First-principles data

r2SCAN meta-GGA run on amorphous InGaZnO4 quenched at 270 K/ps, Ga atom (bonded to 4 O at 1.80 to 1.91 Å), defect-free, quenched sample 4 (remark: such values missed their lab check; a learned potential made the glass) finished: nuclear quadrupole coupling constant C_Q of ⁷¹Ga = 21.4 MHz, electric-field-gradient (EFG) asymmetry η = 0.60